Calculated properties

| Compound | Symmetry | Case | Method | Calculated band gap [eV] |
|---|---|---|---|---|
| Mn3Si2Al | Cmmm | on the lattice of Mn3Ga2Al | hybrid DFT (HSE06) | 0.0 |
| CuAgB₂S₄ | I4̄, tetragonal | -1.2% (100) biaxial strain | hybrid DFT (HSE06) | 2.8 |
| B₂PSb | R3m, rhombohedral | pressurized to 4 GPa | hybrid DFT (HSE06) | 0.9 |
| Ca₄SSe₃ | Cmmm, orthorhombic | - | hybrid DFT (HSE06) | 3.1 |
| Mg₂HgO₃ | R3̄m, rhombohedral | - | hybrid DFT (HSE06) | 2.9 |
| BaCo₂Sn₂ | I4/mmm, tetragonal | - | PBEsol+DMFT | 0.0 |
| HfSi₅C₆ | R3, rhombohedral | (0001)-plane biaxial strain: +3%, cell clamped out of plane | hybrid DFT (HSE06) | 2.2 |
| Ba2PbSnSe3S | Pm | - | hybrid DFT (HSE06) | 1.8 |